Computed values

Calculations on a Zn atom (neighbours O at 1.94, 2.00 and 2.00 Å; H at 1.61 Å; nearest metal Ga at 2.81 Å; 1.61 Å from the defect) at an O vacancy holding one H (charge -1; as H on metal; the missing O was bonded to 1 In, 1 Ga and 1 Zn; nearest metals In at 1.6 Å, Ga at 1.7 Å, Zn at 2.5 Å, Zn at 2.7 Å and Ga at 3.7 Å) in amorphous InGaZnO4 with r2SCAN (remark: such values missed their lab check; a learned potential made the glass; metals trap two of the electrons, and in HSE06 such forms are almost never as stable as charge +1) yield a quadrupole coupling C_Q of ⁶⁷Zn of 17.5 MHz and a field-gradient asymmetry η of 0.69.
Calculations on a Zn atom (bonded to 5 O; 3.73 Å from the defect) at an O vacancy holding one H (charge -1; as H on metal; the missing O was bonded to 2 Ga and 1 Zn; nearest metals Ga at 1.8 Å, Zn at 1.9 Å, Ga at 2.7 Å, Ga at 3.1 Å and Ga at 3.4 Å) in amorphous In-Ga-Zn oxide (In:Ga:Zn = 1:1:4) with r2SCAN (remark: such values missed their lab check; a learned potential made the glass; it may ionize in a larger cell; metals trap two of the electrons, and in HSE06 such forms are almost never as stable as charge +1) yield a quadrupole coupling C_Q of ⁶⁷Zn of 14.2 MHz and a field-gradient asymmetry η of 0.27.
Calculations on a Zn atom (bonded to 4 O; 3.48 Å from the defect) at an O vacancy (charge +2; the missing O was bonded to 1 In, 1 Ga and 1 Zn; nearest metals Zn at 2.3 Å, Ga at 2.7 Å, In at 3.0 Å, In at 3.1 Å and Ga at 3.4 Å) in amorphous 2:1:2 indium-gallium-zinc oxide with LAK on r2SCAN geometries (remark: such values missed their lab check; a learned potential made the glass) yield a quadrupole coupling C_Q of ⁶⁷Zn of -23.8 MHz.
With r2SCAN, we obtain for a Zn atom (bonded to 4 O at 1.89 to 2.16 Å) in amorphous 2:1:3 indium-gallium-zinc oxide (pristine, quenched model 1) (remark: such values missed their lab check; a learned potential made the glass) a quadrupole coupling C_Q of ⁶⁷Zn of 33.8 MHz and a field-gradient asymmetry η of 0.78.
With r2SCAN, we obtain for a Zn atom (bonded to 2 O and 1 H; to 3 O without the defect; 1.75 Å from the defect) at an O vacancy holding one H (charge -1; as H on metal; the missing O was bonded to 4 Zn; nearest metals Zn at 1.8 Å, Zn at 1.8 Å, Zn at 2.2 Å, Zn at 2.7 Å and Zn at 3.3 Å) in amorphous Ga-Zn oxide (Ga:Zn = 1:5) (remark: such values missed their lab check; a learned potential made the glass; metals trap two of the electrons, and in HSE06 such forms are almost never as stable as charge +1; the sign means little, as η is near 1) a quadrupole coupling C_Q of ⁶⁷Zn of -43.8 MHz and a field-gradient asymmetry η of 0.94.
With r2SCAN with semicore states, we obtain for a Zn atom (bonded to 4 O at 1.89 to 2.03 Å) (the higher in coupling of 2 such) in amorphous 1:3:6 indium-gallium-zinc oxide (pristine, quenched model 3) (remark: such values missed their lab check; a learned potential made the glass) a quadrupole coupling C_Q of ⁶⁷Zn of -20.2 MHz.
Calculations on a Zn atom (bonded to 4 O; 3.38 Å from the defect) at an O vacancy (charge +2; the missing O was bonded to 2 In and 2 Zn; nearest metals Zn at 1.8 Å, Zn at 2.4 Å, In at 2.6 Å, Zn at 2.6 Å and In at 2.7 Å) in indium zinc oxide (amorphous, 1 In per 3 Zn) with LAK on r2SCAN geometries (remark: such values missed their lab check; a learned potential made the glass) yield a quadrupole coupling C_Q of ⁶⁷Zn of 20.5 MHz.
Calculations on a Zn atom (bonded to 5 O; to 4 O without the defect; 2.42 Å from the defect) at an O vacancy holding two H (charge 0; as two H on metals; the missing O was bonded to 2 Ga and 1 Zn; nearest metals Ga at 1.8 Å, Zn at 2.0 Å, Zn at 2.5 Å, Zn at 2.6 Å and Zn at 3.5 Å) in amorphous Ga-Zn oxide (Ga:Zn = 1:2) with LAK on r2SCAN geometries (remark: such values missed their lab check; a learned potential made the glass; includes a lasting rearrangement of the glass) yield a quadrupole coupling C_Q of ⁶⁷Zn of -14.0 MHz.
Calculations on a Zn atom (bonded to 4 O; 3.11 Å from the defect) at interstitial H (charge -1; as a hydroxyl; nearest metals Ga at 2.5 Å, In at 2.7 Å, Ga at 2.8 Å, In at 3.0 Å and Zn at 3.1 Å) in amorphous In-Ga-Zn oxide (In:Ga:Zn = 1:1:2) with r2SCAN (remark: such values missed their lab check; a learned potential made the glass; the structure isn't a minimum in HSE06; metals trap two of the electrons, and in HSE06 such forms are almost never as stable as charge +1; includes a lasting rearrangement of the glass) yield a quadrupole coupling C_Q of ⁶⁷Zn of -13.5 MHz and a field-gradient asymmetry η of 0.88.
With r2SCAN, we obtain for a Zn atom (bonded to 4 O and 1 H; to 4 O without the defect; 1.88 Å from the defect) at interstitial H (charge -1; as H on metal; nearest metals Zn at 1.7 Å, Zn at 1.9 Å, Zn at 2.3 Å, Zn at 2.8 Å and Zn at 3.0 Å) in gallium zinc oxide (amorphous, 1 Ga per 1 Zn) (remark: such values missed their lab check; a learned potential made the glass; usually not the lowest form at this charge; includes a lasting rearrangement of the glass) a quadrupole coupling C_Q of ⁶⁷Zn of -14.0 MHz and a field-gradient asymmetry η of 0.83.
With HSE06 on r2SCAN geometries, we obtain for a Zn atom (bonded to 4 O; 3.49 Å from the defect) at an O vacancy (charge 0; the missing O was bonded to 1 In, 1 Ga and 1 Zn; nearest metals Zn at 1.5 Å, Ga at 1.7 Å, In at 2.1 Å, Ga at 2.9 Å and Zn at 3.5 Å) in amorphous 2:1:1 indium-gallium-zinc oxide (remark: such values missed their lab check; a learned potential made the glass) a quadrupole coupling C_Q of ⁶⁷Zn of 23.0 MHz.
With LAK on r2SCAN geometries, we obtain for a Zn atom (bonded to 4 O; 2.77 Å from the defect) at interstitial H (charge +1; as a hydroxyl; nearest metals Ga at 2.4 Å, Zn at 2.5 Å, Zn at 2.8 Å, Zn at 2.9 Å and Zn at 2.9 Å) in amorphous 1:3:2 indium-gallium-zinc oxide (remark: such values missed their lab check; a learned potential made the glass) a quadrupole coupling C_Q of ⁶⁷Zn of 25.7 MHz.
With r2SCAN, we obtain for a Zn atom (bonded to 4 O at 1.98 to 2.06 Å) in amorphous In-Ga-Zn oxide (In:Ga:Zn = 4:2:3) (defect-free, quenched sample 1) (remark: such values missed their lab check; a learned potential made the glass) a quadrupole coupling C_Q of ⁶⁷Zn of -12.0 MHz and a field-gradient asymmetry η of 0.82.
Calculations on a Zn atom (bonded to 4 O; 2.90 Å from the defect) at interstitial H (charge -1; as H on metal; nearest metals In at 1.7 Å, Ga at 1.9 Å, Zn at 2.9 Å, Ga at 3.0 Å and Ga at 3.2 Å) in amorphous 3:1:2 indium-gallium-zinc oxide with r2SCAN (remark: such values missed their lab check; a learned potential made the glass; usually not the lowest form at this charge) yield a quadrupole coupling C_Q of ⁶⁷Zn of 21.5 MHz and a field-gradient asymmetry η of 0.56.